| crystal | space group | case | method | result |
|---|---|---|---|---|
| YAgTiS4 | Imma | - | DFT (r2SCAN) | optical absorption threshold at 10 per micron 1.477 eV; reflectance R at λ = 589 nm 38.32 %; real part of the complex refractive index at 589 nm 3.307; extinction coefficient κ (λ = 589 nm) 1.701; real part of the complex refractive index at 193 nm 2.071; extinction coefficient κ (λ = 193 nm) 1.211 |
| Sc3As2S | C2/m | - | DFT (r2SCAN) | a-axis length 6.604 Å; unit-cell edge length b 11.43 Å; lattice parameter c 3.812 Å; theoretical density 4.475 g/cm³; avg. NN distance rNN 2.694 Å; mean nearest-neighbour (NN) distance of sulfur for a coordination number of 6 2.693 Å |
| rhombohedral BrSbSr2 | R-3m | (11-20) slab, 9.5 Å film | HSE12 | calculated minimum direct energy gap 1.649 eV |
| hexagonal AuPSr | P-6m2 | (11-20) slab, 10.6 Å film | MS1 | N(E) within ~0.2 eV of EF 0.077 states/eV per atom |
| Ti3TaCoAl5 | P4mm | (110) surface, 7.9 Å film | DFT (PBEsol) | total magnetic moment per atom 0.0 μB/atom |
| rhombohedral C4Hf2TiW | R3m | - | DFT (r2SCAN) | N(E) within ~0.4 eV of EF 0.232 states/eV per atom |
| ScZn3Zr | - | slab cut parallel to the (010) plane, about 13 Å thick (on the ordered crystal's own axes), with Mg for the outermost Sc | DFT (PBEsol) | avg. NN distance rNN 2.617 Å; geometric thickness (center to center of the outermost atoms) 10.62 Å; first-neighbor distance from a substitutional site to the film's host atoms 2.782 Å |
| HfPt5Al | P4/mmm | Ni substituting for Pt (11-fold site), 1 in 20 | TASK | N(E) within ~0.4 eV of EF 0.326 states/eV per atom |